First-principles data

| formula | symmetry | case | theory | remark | result |
|---|---|---|---|---|---|
| NiPd3Se6 | No. 146 | sulfur substituting for selenium (site 1 of 2), 1 in 24 | HSE12s | doubtful | density of states within about 0.4 eV of the Fermi level 0.350 states/eV per atom |
| LuTi15Co16 | Fm-3m | - | DFT (PBEsol) | - | density of states within about 0.4 eV of the Fermi level 1.104 states/eV per atom; spin polarisation near the Fermi level 9.17 %; largest spin moment on one atom 0.747 μB |
| As2In6NPSb2 | No. 8 | - | MS-PBEl | - | density of states within about 0.4 eV of the Fermi level 0.133 states/eV per atom |
| Mo3N5TaW | No. 156 | manganese substituting for tungsten, 1 in 4 | r2SCAN meta-GGA | - | density of states within about 0.4 eV of the Fermi level 0.449 states/eV per atom; spin polarisation near the Fermi level 2.54 %; largest spin moment on one atom 3.770 μB |
| AlCrMn | No. 107 | iron substituting for chromium, 1 in 9 | r2SCAN meta-GGA | - | density of states within about 0.4 eV of the Fermi level 0.645 states/eV per atom |
| Pt3Se8Sn | No. 164 | arsenic substituting for selenium (site 1 of 4), 1 in 32 | DFT-LDA | - | density of states within about 0.4 eV of the Fermi level 0.195 states/eV per atom |
| 4Hb-TaSe2 | P63/mmc | Lu substituting for Ta (site 2 of 2), 1 in 12 | rVV10 | - | density of states within about 0.4 eV of the Fermi level 0.552 states/eV per atom |
| Cu2MgSi2Sr | No. 12 | - | GAM | - | density of states within about 0.4 eV of the Fermi level 0.398 states/eV per atom |
| V3CrMoAl | I4/mmm | - | r2SCAN meta-GGA | - | density of states within about 0.4 eV of the Fermi level 0.794 states/eV per atom; energy of mixing from V3Cr2Al and V3Mo2Al in the P4/mmm structure 15.71 meV/atom |
| N4Ta2TiW | No. 156 | antimony substituting for tantalum (site 2 of 2), 12.5% Sb | DFT (PBEsol) | - | density of states within about 0.4 eV of the Fermi level 0.225 states/eV per atom |
| B2 RuTi | - | lanthanum substituting for titanium, 25% La | r2SCAN-L | - | density of states within about 0.4 eV of the Fermi level 0.533 states/eV per atom |
| A15 V3Ir | Pm-3n | Pt substituting for Ir, 25% Pt | MS1 | - | density of states within about 0.4 eV of the Fermi level 0.808 states/eV per atom |